DFT results

compound, system, theory, remark, initial-state O 1s binding-energy shift (relative to its element's mean in the defect-free film) [eV], initial-state O 1s binding-energy shift (relative to the same atom without the defect) [eV]
InGaZnO₄ (amorphous), "O atom (neighbours Ga at 1.82 Å (which has 4 O), Ga at 1.86 Å (4 O), In at 2.23 Å (6 O); 2.54 Å from the defect) at an O vacancy holding one H (charge +1; as H on metal; the missing O was bonded to 1 In, 1 Ga and 2 Zn; nearest metals Ga at 2.0 Å, Zn at 2.2 Å, Zn at 2.4 Å, In at 3.0 Å and Ga at 3.1 Å)", r²SCAN, "not checked against measurements; a learned potential made the glass; without the cell's charged background, about 0.2 eV higher per unit of positive charge; with the core hole its sign may differ", 0.38, 0.66